Calculated properties

near-interface P–H complex (P on the Ge site) in GeO2/Ge(001), 3.6 Å deep in Ge, measured from interface 1
functional: HISS
remark: one site in one model; one charge is only metastable; the passivant doesn't stay bonded at the defect; the same calculation in HSE06 missed its lab check
(0/-1) charge transition level above the Ge VBM: 1.30 eV
(0/-2) charge transition level above the Ge VBM: 1.16 eV
(-1/-2) charge transition level above the Ge VBM: 1.02 eV